According to r2SCAN+U, NiTi2O5 (space group C2/c, #15) has a bulk modulus of 193 GPa.

At the r²SCAN level, Ca4SmO(BO3)3 (space group Cm, #8) shows an energy of formation of -3.22 eV per atom.